PET-OMat-S (machine-learned potential) predicts that ordered In0.25Ga0.25Al0.5As0.5Sb0.5 (Fmm2) has a bulk modulus of 51 GPa.
DFT-PBEsol predicts that ZnCdMgTe3 (P63mc) has a bulk modulus of 41 GPa.